DFT results

Crystal & Symmetry & Functional & Formation energy [eV/atom] \\
\hline
GeTeS & Cc & r2SCAN+rVV10 & -0.18 \\